| Crystal | System | Functional | Remark | Mean O 1s binding energy shift in the initial-state approximation, relative to the same atoms without the defect [eV] |
|---|---|---|---|---|
| amorphous InGaZnO4 of low density (5.53 g/cm³) | 13 non-hydroxyl O atoms (those within 4 Å of the defect) at interstitial H (charge +1; as a hydroxyl; nearest metals Zn at 2.4 Å, Ga at 2.7 Å, Zn at 2.8 Å, Ga at 2.8 Å and Zn at 2.9 Å) | DFT-r2SCAN | not checked against measurements; a learned potential made the glass; without the cell's charged background, about 0.2 eV higher per unit of positive charge | 0.11 |
| amorphous In-Ga-Zn oxide (In:Ga:Zn = 3:1:1) | 12 O atoms (those within 4 Å of the defect) at an O vacancy (charge +2; the missing O was bonded to 2 In and 1 Ga; nearest metals Ga at 2.1 Å, In at 2.2 Å, In at 2.3 Å, In at 3.2 Å and Zn at 3.3 Å) | DFT-r2SCAN | not checked against measurements; a learned potential made the glass; includes a lasting rearrangement of the glass; without the cell's charged background, about 0.2 eV higher per unit of positive charge | 0.05 |
| amorphous In-Ga oxide (In:Ga = 1:5) | 12 non-hydroxyl O atoms (those within 4 Å of the defect) at interstitial H (charge -1; as a hydroxyl; nearest metals Ga at 2.4 Å, Ga at 2.6 Å, Ga at 2.7 Å, Ga at 2.7 Å and Ga at 2.8 Å) | DFT-r2SCAN | not checked against measurements; a learned potential made the glass; metals trap two of the electrons, and in HSE06 such forms are almost never as stable as charge +1; without the cell's charged background, about 0.2 eV higher per unit of positive charge | -0.05 |
| In-Ga-Zn oxide (amorphous, 2:1:2 metal atomic ratio) | 15 non-hydroxyl O atoms (those within 4 Å of the defect) at two interstitial H from a split H2 (charge 0; as one H on metal and a hydroxyl; the metals nearest to either H are In at 1.9 Å, Zn at 2.4 Å, Zn at 2.4 Å, Zn at 2.5 Å and Zn at 2.5 Å) | DFT-r2SCAN | not checked against measurements; a learned potential made the glass | -0.01 |
| In-Ga-Zn oxide (amorphous, 5:1:6 metal atomic ratio) | 11 O atoms (those within 4 Å of the defect) at interstitial H (charge -1; as H on metal; nearest metals Zn at 1.6 Å, Zn at 1.9 Å, In at 2.0 Å, Zn at 2.2 Å and In at 3.4 Å) | DFT-r2SCAN | not checked against measurements; a learned potential made the glass; usually not the lowest form at this charge; without the cell's charged background, about 0.2 eV higher per unit of positive charge | -0.03 |
| amorphous In-Ga-Zn oxide (In:Ga:Zn = 3:2:1) | 10 O atoms (those within 4 Å of the defect) at interstitial H (charge -1; as H on metal; nearest metals Ga at 1.6 Å, Zn at 1.8 Å, Ga at 2.9 Å, Ga at 3.2 Å and In at 3.4 Å) | DFT-r2SCAN | not checked against measurements; a learned potential made the glass; usually not the lowest form at this charge; without the cell's charged background, about 0.2 eV higher per unit of positive charge | -0.15 |
| In-Ga-Zn oxide (amorphous, 1:4:1 metal atomic ratio) | 15 O atoms (those within 4 Å of the defect) at an O vacancy (charge 0; the missing O was bonded to 1 In and 2 Ga; nearest metals Ga at 1.3 Å, In at 1.9 Å, Ga at 2.0 Å, Zn at 3.3 Å and Ga at 3.4 Å) | DFT-r2SCAN | not checked against measurements; a learned potential made the glass | 0.05 |
| amorphous indium-zinc oxide (2:1 In:Zn) | 10 non-hydroxyl O atoms (those within 4 Å of the defect) at interstitial H (charge -1; as a hydroxyl; nearest metals Zn at 2.4 Å, In at 2.8 Å, In at 2.9 Å, In at 3.0 Å and In at 3.1 Å) | DFT-r2SCAN | not checked against measurements; a learned potential made the glass; metals trap two of the electrons, and in HSE06 such forms are almost never as stable as charge +1; without the cell's charged background, about 0.2 eV higher per unit of positive charge | 0.11 |
| amorphous Ga-Zn oxide (Ga:Zn = 2:1) | 10 O atoms (those within 4 Å of the defect) at an O vacancy (charge +2; the missing O was bonded to 2 Ga and 1 Zn; nearest metals Ga at 2.0 Å, Ga at 2.4 Å, Zn at 2.9 Å, Ga at 3.0 Å and Zn at 3.7 Å) | DFT-r2SCAN | not checked against measurements; a learned potential made the glass; includes a lasting rearrangement of the glass; without the cell's charged background, about 0.2 eV higher per unit of positive charge | 0.27 |
| amorphous gallium-zinc oxide (1:1 Ga:Zn) | 12 O atoms (those within 4 Å of the defect) at an O vacancy holding one H (charge -1; as H on metal; the missing O was bonded to 2 Ga and 1 Zn; nearest metals Ga at 1.2 Å, Ga at 1.8 Å, Zn at 2.1 Å, Ga at 3.4 Å and Ga at 3.7 Å) | DFT-r2SCAN | not checked against measurements; a learned potential made the glass; metals trap two of the electrons; without the cell's charged background, about 0.2 eV higher per unit of positive charge | -0.08 |
| amorphous form of Ga₂O₃ | 12 O atoms (those within 4 Å of the defect) at interstitial H (charge -1; as H on metal; nearest metals Ga at 1.6 Å, Ga at 1.9 Å, Ga at 2.9 Å, Ga at 3.0 Å and Ga at 3.4 Å) | DFT-r2SCAN | not checked against measurements; a learned potential made the glass; usually not the lowest form at this charge; includes a lasting rearrangement of the glass; without the cell's charged background, about 0.2 eV higher per unit of positive charge | -0.19 |
| amorphous indium-gallium oxide (2:1 In:Ga) | 12 O atoms (those within 4 Å of the defect) at an O vacancy (charge +2; the missing O was bonded to 2 In and 1 Ga; nearest metals Ga at 2.0 Å, In at 2.0 Å, In at 2.5 Å, In at 3.4 Å and In at 3.4 Å) | DFT-r2SCAN | not checked against measurements; a learned potential made the glass; without the cell's charged background, about 0.2 eV higher per unit of positive charge | 0.33 |
| amorphous gallium-zinc oxide (5:1 Ga:Zn) | 12 O atoms (those within 4 Å of the defect) at interstitial H (charge -1; as H on metal; nearest metals Ga at 1.6 Å, Ga at 2.3 Å, Ga at 2.6 Å, Ga at 3.0 Å and Ga at 3.2 Å) | DFT-r2SCAN | not checked against measurements; a learned potential made the glass; usually not the lowest form at this charge; without the cell's charged background, about 0.2 eV higher per unit of positive charge | -0.16 |
| In-Ga-Zn oxide (amorphous, 1:1:2 metal atomic ratio) | 11 O atoms (those within 4 Å of the defect) at an O vacancy (charge +2; the missing O was bonded to 4 Zn; nearest metals Zn at 1.9 Å, Zn at 2.2 Å, Zn at 2.4 Å, Zn at 2.7 Å and Zn at 2.9 Å) | DFT-r2SCAN | not checked against measurements; a learned potential made the glass; without the cell's charged background, about 0.2 eV higher per unit of positive charge | 0.20 |
| In-Ga-Zn oxide (amorphous, 1:1:4 metal atomic ratio) | 12 O atoms (those within 4 Å of the defect) at interstitial H (charge -1; as H on metal; nearest metals Zn at 1.9 Å, In at 1.9 Å, Zn at 2.2 Å, Zn at 2.5 Å and Zn at 3.2 Å) | DFT-r2SCAN | not checked against measurements; a learned potential made the glass; usually not the lowest form at this charge; includes a lasting rearrangement of the glass; without the cell's charged background, about 0.2 eV higher per unit of positive charge | -0.18 |
| amorphous indium-zinc oxide (1:1 In:Zn) | 15 O atoms (those within 4 Å of the defect) at an O vacancy with one H 2.2 Å away (charge -1; as H on metal; the missing O was bonded to 2 In and 1 Zn; the metals nearest to the vacant site are Zn at 1.7 Å, In at 1.7 Å, In at 1.9 Å, Zn at 3.1 Å and Zn at 3.5 Å) | DFT-r2SCAN | not checked against measurements; a learned potential made the glass; it may ionize in a larger cell; metals trap two of the electrons, and in HSE06 such forms are almost never as stable as charge +1; without the cell's charged background, about 0.2 eV higher per unit of positive charge | -0.10 |
| amorphous indium-gallium oxide (1:2 In:Ga) | 14 O atoms (those within 4 Å of the defect) at an O vacancy (charge +2; the missing O was bonded to 1 In and 2 Ga; nearest metals Ga at 2.1 Å, Ga at 2.2 Å, In at 2.9 Å, In at 3.3 Å and Ga at 3.4 Å) | DFT-r2SCAN | not checked against measurements; a learned potential made the glass; without the cell's charged background, about 0.2 eV higher per unit of positive charge | 0.40 |
| amorphous indium-zinc oxide (1:3 In:Zn) | 12 non-hydroxyl O atoms (those within 4 Å of the defect) at interstitial H (charge +1; as a hydroxyl; nearest metals Zn at 2.4 Å, Zn at 2.4 Å, Zn at 2.6 Å, In at 2.6 Å and In at 2.9 Å) | DFT-r2SCAN | not checked against measurements; a learned potential made the glass; without the cell's charged background, about 0.2 eV higher per unit of positive charge | 0.11 |
| In-Ga-Zn oxide (amorphous, 4:2:3 metal atomic ratio) | 15 O atoms (those within 4 Å of the defect) at an O vacancy holding one H (charge -1; as H on metal; the missing O was bonded to 3 In and 1 Zn; nearest metals In at 2.0 Å, In at 2.0 Å, Zn at 2.3 Å, In at 2.7 Å and Zn at 3.2 Å) | DFT-r2SCAN | not checked against measurements; a learned potential made the glass; it may ionize in a larger cell; metals trap two of the electrons, and in HSE06 such forms are almost never as stable as charge +1; without the cell's charged background, about 0.2 eV higher per unit of positive charge | -0.12 |